formula  symmetry  functional  result
Mg6BaSi2  P4/mmm  DFT (r2SCAN)  imaginary part of the interband dielectric function at 0.5 eV 38; imaginary part of the interband dielectric function at 0.75 eV 32; imaginary part of the interband dielectric function at 1 eV 31; imaginary part of the interband dielectric function at 1.25 eV 25; imaginary part of the interband dielectric function at 1.5 eV 28; imaginary part of the interband dielectric function at 2 eV 26
sodium trisilicate  C2/c  DFT (r2SCAN)  single-crystal elastic constant C44 73.1 GPa; single-crystal elastic constant C55 46.3 GPa; single-crystal elastic constant C66 76.5 GPa; single-crystal elastic constant C15 -20.1 GPa; single-crystal elastic constant C25 16.2 GPa; single-crystal elastic constant C35 -10.3 GPa
Co3NiRh4  I4/mmm  DFT (r2SCAN)  single-crystal elastic constant C11 311 GPa; single-crystal elastic constant C12 146 GPa; single-crystal elastic constant C13 199 GPa; single-crystal elastic constant C33 286 GPa; single-crystal elastic constant C44 153 GPa; single-crystal elastic constant C66 115 GPa
Ni2ThGe2  I4/mmm  DFT (r2SCAN)  imaginary part of the interband dielectric function at 0.5 eV 32; imaginary part of the interband dielectric function at 0.75 eV 21; imaginary part of the interband dielectric function at 1 eV 14; imaginary part of the interband dielectric function at 1.25 eV 11; imaginary part of the interband dielectric function at 1.5 eV 15; imaginary part of the interband dielectric function at 2 eV 15